Computed values

At the r²SCAN level, HfTiZn₂ [P4/mmm, No. 123] shows a plasma frequency of 4.57 eV, a rms Fermi velocity of 5.66 ×10⁵ m/s, a resistivity times mean free path of 13.6 ×10⁻¹⁶ Ω m², a lowest plasma frequency of 3.60 eV, a highest plasma frequency of 4.99 eV and a resistivity times mean free path along best axis of 11.2 ×10⁻¹⁶ Ω m².
At the r²SCAN level, Zr₅Ge₃Si [P6₃/mcm, No. 193] shows a plasma frequency of 3.11 eV, a rms Fermi velocity of 4.00 ×10⁵ m/s, a resistivity times mean free path of 21.6 ×10⁻¹⁶ Ω m², a lowest plasma frequency of 2.32 eV, a highest plasma frequency of 4.28 eV and a resistivity times mean free path along best axis of 12.7 ×10⁻¹⁶ Ω m².
At the r2SCAN+rVV10 level, In₃Bi [I4/mmm, No. 139] shows a plasma frequency of 8.10 eV, a rms Fermi velocity of 12.8 ×10⁵ m/s, a resistivity times mean free path of 10.1 ×10⁻¹⁶ Ω m², a lowest plasma frequency of 7.45 eV, a highest plasma frequency of 9.26 eV and a resistivity times mean free path along best axis of 8.02 ×10⁻¹⁶ Ω m².
At the r²SCAN level, V₂CoPd₆ [Fmmm, No. 69] shows a plasma frequency of 4.40 eV, a rms Fermi velocity of 3.91 ×10⁵ m/s, a resistivity times mean free path of 11.5 ×10⁻¹⁶ Ω m², a lowest plasma frequency of 3.73 eV, a highest plasma frequency of 4.84 eV and a resistivity times mean free path along best axis of 9.68 ×10⁻¹⁶ Ω m².
According to r²SCAN, Mg6RhAg3 [P21/m] has a plasma frequency of 5.41 eV, a rms Fermi velocity of 7.69 ×10⁵ m/s, a resistivity times mean free path of 13.7 ×10⁻¹⁶ Ω m², a lowest plasma frequency of 4.91 eV, a highest plasma frequency of 6.03 eV and a resistivity times mean free path along best axis of 11.5 ×10⁻¹⁶ Ω m².
According to r²SCAN, Mg₃Au₄Al₂ [C2/m, No. 12] has a plasma frequency of 7.03 eV, a rms Fermi velocity of 11.3 ×10⁵ m/s, a resistivity times mean free path of 11.6 ×10⁻¹⁶ Ω m², a lowest plasma frequency of 7.01 eV, a highest plasma frequency of 7.07 eV and a resistivity times mean free path along best axis of 11.3 ×10⁻¹⁶ Ω m².
At the r²SCAN level, Mg₂RhIr₂Zn₅ [P4/mbm, No. 127] shows a plasma frequency of 3.77 eV, a rms Fermi velocity of 4.91 ×10⁵ m/s, a resistivity times mean free path of 18.7 ×10⁻¹⁶ Ω m², a lowest plasma frequency of 2.79 eV, a highest plasma frequency of 5.20 eV and a resistivity times mean free path along best axis of 11.1 ×10⁻¹⁶ Ω m².
According to r²SCAN, Ti3Pd4Si4 [Immm] has a plasma frequency of 1.43 eV, a rms Fermi velocity of 2.33 ×10⁵ m/s, a resistivity times mean free path of 65.5 ×10⁻¹⁶ Ω m², a lowest plasma frequency of 1.24 eV, a highest plasma frequency of 1.62 eV and a resistivity times mean free path along best axis of 52.7 ×10⁻¹⁶ Ω m².
At the r²SCAN level, Ta₄BP [P4/mcc, No. 124] shows a plasma frequency of 3.64 eV, a rms Fermi velocity of 4.93 ×10⁵ m/s, a resistivity times mean free path of 19.7 ×10⁻¹⁶ Ω m², a lowest plasma frequency of 3.24 eV, a highest plasma frequency of 4.32 eV and a resistivity times mean free path along best axis of 15.6 ×10⁻¹⁶ Ω m².
According to r²SCAN, NdFe₂Ge₂ [I4/mmm, No. 139] has a plasma frequency of 3.89 eV, a rms Fermi velocity of 4.96 ×10⁵ m/s, a resistivity times mean free path of 19.0 ×10⁻¹⁶ Ω m², a lowest plasma frequency of 3.71 eV, a highest plasma frequency of 4.23 eV and a resistivity times mean free path along best axis of 18.1 ×10⁻¹⁶ Ω m².
According to r²SCAN, Hf₆MnSn₂ [P-62m, No. 189] has a plasma frequency of 3.05 eV, a rms Fermi velocity of 3.47 ×10⁵ m/s, a resistivity times mean free path of 19.0 ×10⁻¹⁶ Ω m², a lowest plasma frequency of 1.85 eV, a highest plasma frequency of 4.59 eV and a resistivity times mean free path along best axis of 8.57 ×10⁻¹⁶ Ω m².
At the r²SCAN level, Ti₂V₂Ga [C2/m, No. 12] shows a plasma frequency of 2.03 eV, a rms Fermi velocity of 1.98 ×10⁵ m/s, a resistivity times mean free path of 25.4 ×10⁻¹⁶ Ω m², a lowest plasma frequency of 1.91 eV, a highest plasma frequency of 2.15 eV and a resistivity times mean free path along best axis of 23.5 ×10⁻¹⁶ Ω m².